Calculated properties

The (100) surface plane of tetragonal strontium lanthanum selenide SrLa2Se4 (No. 122) (alt. termination) was studied in r2SCAN+rVV10, where its surface energy equals 0.83 J/m².

The (10-14) surface plane of rhombohedral As2SeS2 (No. 166) was studied in r2SCAN+rVV10 (remark: perhaps lowered by a distortion), where its surface energy equals 0.23 J/m².